Calculated properties

r2SCAN run on Mn₂AuGa [I4/mmm] finished: incompressibility = 108 GPa
r2SCAN+rVV10 run on HgSbSe [R-3m] finished: incompressibility = 32 GPa
r2SCAN run on BC₆N [R3m] finished: incompressibility = 428 GPa
r2SCAN+rVV10 run on Cs₂CdSe₃ [Cc] finished: incompressibility = 19 GPa
r2SCAN run on Cr₃NiSi₄ [R3] finished: incompressibility = 155 GPa
r2SCAN+rVV10 run on Bi₁₄Mo₅O₃₆ [C2] finished: incompressibility = 74 GPa
r2SCAN run on LaTh₃Co₈ [P-4m2] finished: incompressibility = 105 GPa
r2SCAN+U run on TiReO₄ [I4₁md] finished: incompressibility = 251 GPa